Calculated properties

formula; symmetry; system; method; remark; result
alpha-quartz SiO2; P3221, no. 154; Mg_Si–H_i complex, N↑ − N↓ equivalent to 0 μB at q = +1 and 1 μB at q = 0, higher-lying local minimum at q = 0; HISS; "it has rearranged away from the named sites; a lower electronic state was found; one vibration describes it poorly; such barriers missed their lab check, and real ones can be far lower"; "Marcus-theory energy barrier to electron capture, initial charge +1 0.21 eV; height of the crossing point above the initial-state minimum in the configuration coordinate diagram, hole capture at q = 0 0.46 eV; Marcus barrier for hole capture in charge state 0 0.28 eV"
zinc-blende SiGe; F-43m, no. 216; point defect B_i, ordered-alloy cell, spin magnetization 1 μB with defect charge 0 and 0 μB with defect charge -1, defect charge 0 taken in a metastable atomic arrangement; DD-r2SCAN; "one charge is never the lowest (negative U); the carrier changes its orbital on the way; such barriers missed their lab check, and real ones can be far lower"; "Marcus-theory energy barrier to electron capture, initial charge 0 0.09 eV; Marcus barrier for hole capture in charge state -1 0.03 eV"
monoclinic HfO2; P21/c, no. 14; point defect Rh_Hf, N↑ − N↓ equivalent to 1 μB at q = -2 and 0 μB at q = -3, higher-lying local minimum at q = -3; DD-r2SCAN; "a lower electronic state was found; one vibration describes it poorly; the host also self-traps holes; such barriers missed their lab check, and real ones can be far lower"; Marcus barrier for hole capture in charge state -3 1.45 eV
Si; -; Ga_Si–C_i complex, N↑ − N↓ equivalent to 0 μB at q = +1 and 1 μB at q = 0, higher-lying local minimum at q = 0; DFT-r2SCAN; "it has rearranged away from the named sites; other motions may carry the capture; one vibration describes it poorly; the carrier changes its orbital on the way; from an extrapolated curve; such barriers missed their lab check, and real ones can be far lower"; Marcus barrier for hole capture in charge state 0 0.02 eV
beta-Si3N4; P63/m; Ge on Si's site next to a vacancy of N, on the N site with 3 Si neighbours at a mean 1.74 Å, net spin 0 μB at charge -1 and 1 μB at charge -2, in a metastable form at charge -1; DFT-r2SCAN; such barriers missed their lab check, and real ones can be far lower; "Marcus-theory energy barrier to electron capture, initial charge -1 0.00 eV; Marcus barrier for hole capture in charge state -2 2.39 eV"
4H-SiC; P63mc; F on C's site, on the quasi-cubic site of C, net spin 0 μB at charge +3 and 1 μB at charge +2, in a metastable form at charge +3; DFT-r2SCAN; "one charge is never the lowest (negative U); other motions may carry the capture; such barriers missed their lab check, and real ones can be far lower"; Marcus-theory energy barrier to electron capture, initial charge +3 0.85 eV
m-ZrO2; -; point defect Rh_Zr, M_tot = 2 μ_B at q = +1, M_tot = 1 μ_B at q = 0; DFT-r2SCAN; "the host also self-traps holes; such barriers missed their lab check, and real ones can be far lower"; Marcus barrier for hole capture in charge state 0 0.00 eV
bixbyite In2O3; Ia-3, no. 206; point defect S_O, M_tot = 0 μ_B at q = +2, M_tot = 1 μ_B at q = +1; DFT-HSE06; "one charge is never the lowest (negative U); the host also self-traps holes; from an extrapolated curve; such barriers missed their lab check, and real ones can be far lower"; Marcus barrier for hole capture in charge state +1 0.00 eV
beta-Ga2O3; -; point defect Ag_Ga, Ga sublattice position coordinated by 6 O atoms, mean separation 2.00 Å, total spin magnetization 2 μB (charge state 0), 1 μB (charge state -1); DFT-HSE06; such barriers missed their lab check, and real ones can be far lower; Marcus-theory energy barrier to electron capture, initial charge 0 0.21 eV
rutile TiO2; P42/mnm; Ag on Ti's site, net spin 1 μB at charge -2 and 0 μB at charge -3; DD-r2SCAN; "depends on the cell's size; the host also self-traps holes; such barriers missed their lab check, and real ones can be far lower"; Marcus barrier for hole capture in charge state -3 0.39 eV
GaN; -; point defect V_Ga, M_tot = 3 μ_B at q = 0, M_tot = 2 μ_B at q = -1; HISS; "the spin is unsure; such barriers missed their lab check, and real ones can be far lower"; "Marcus-theory energy barrier to electron capture, initial charge 0 0.83 eV; Marcus barrier for hole capture in charge state -1 0.47 eV"
corundum (Al2O3); -; point defect Co_i, N↑ − N↓ equivalent to 2 μB at q = +3 and 3 μB at q = +2, higher-lying local minimum at q = +3; DD-r2SCAN; "a lower electronic state was found; such barriers missed their lab check, and real ones can be far lower"; Marcus barrier for hole capture in charge state +2 0.00 eV
wurtzite AlN; P63mc; C on N's site, net spin 2 μB at charge +1 and 1 μB at charge 0; DFT-r2SCAN; "from an extrapolated curve; such barriers missed their lab check, and real ones can be far lower"; Marcus barrier for hole capture in charge state 0 0.06 eV
InGaZnO4; P2/m, no. 10; point defect O_i, cation-ordered cell, M = 1 μB at charge +1, M = 0 μB at charge 0; DD-r2SCAN; "from an extrapolated curve; such barriers missed their lab check, and real ones can be far lower"; "Marcus-theory energy barrier to electron capture, initial charge +1 0.31 eV; height of the crossing point above the initial-state minimum in the configuration coordinate diagram, hole capture at q = 0 0.00 eV; Marcus barrier for hole capture in charge state 0 0.01 eV"
Ge; -; point defect Mn_i, M_tot = 5 μ_B at q = +2, M_tot = 4 μ_B at q = +1; DFT-HSE06; such barriers missed their lab check, and real ones can be far lower; "Marcus-theory energy barrier to electron capture, initial charge +2 0.20 eV; height of the crossing point above the initial-state minimum in the configuration coordinate diagram, hole capture at q = +1 0.43 eV; Marcus barrier for hole capture in charge state +1 0.50 eV"
HfZrO4; Pc, no. 7; point defect H_i, M_tot = 1 μ_B at q = 0, M_tot = 0 μ_B at q = -1; HISS; "one charge is never the lowest (negative U); a lower electronic state was found; such barriers missed their lab check, and real ones can be far lower"; Marcus-theory energy barrier to electron capture, initial charge 0 0.00 eV